First-principles data

binary-encounter-Bethe (BEB) theory on G0W0 levels//ωB97X-D3(BJ) predicts that gaseous Pt(CO)2(PF3) (name: dicarbonyl(trifluorophosphine)platinum) (remark: not checked against measurements) has a maximum total electron-impact ionization cross section of 18.3 Å² and an electron kinetic energy at the ionisation cross-section peak (E_peak) of 92 eV.
harmonic transition-state theory on rev-vdW-DF2 gives the decomposition of adsorbed SiH3OCH3 to adsorbed SiH2OCH3 and adsorbed H on silicon-terminated HfSi(210) (indexed with b < c < a) (remark: this method missed its lab check on barriers) a log₁₀ of the forward rate constant kf (s⁻¹) at 200 °C of 12.4, a log₁₀ of the forward rate constant kf (s⁻¹) at 300 °C of 12.6, a log₁₀ of the forward rate constant kf (s⁻¹) at 400 °C of 12.7, a log10(k_rev/s⁻¹) at 300 °C, per site at unit coverages of 12.2 and a log10 of the reactive uptake coefficient per gas-surface collision at T = 300 °C of 0.0.
PW6B95-D3(BJ)//ωB97X-D3(BJ) predicts that a gas-phase intermediate of the ligand exchange ZrCl4 + Al(N(CH3)2)3 → Zr(N(CH3)2)Cl3 + Al(N(CH3)2)2Cl (singlet, with both the old and the new bonds) (remark: not checked against measurements) has an enthalpy relative to the separated reactants at 298 K of -195.2 kJ mol⁻¹.
DD-r2SCAN predicts that an yttrium atom occupying a lanthanum lattice site next to an oxygen interstitial (Y_La–O_i) in hexagonal lanthanum sesquioxide (in its lowest form at each charge) (remark: not checked against measurements) has a V_rel (q = +2, EF = VBM) of 15.0 Å^3, an Ω_rel for q = +2 with EF at the conduction-band minimum of 16.0 Å^3, a gradient of formation energy against tensile biaxial strain, (001) plane, charge +2, p-type limit (EF at VBM) of -106 meV/%, a strain derivative of the defect formation energy for uniaxial stress along [100] (tensile strain positive), charge state +2, EF at the VBM, minimum over defect orientations of -42 meV/% and a max. dE_f/dε over orientations (uniaxial stress ∥ [100], tensile ε > 0, q = +2, EF = E_VBM) of -10 meV/%.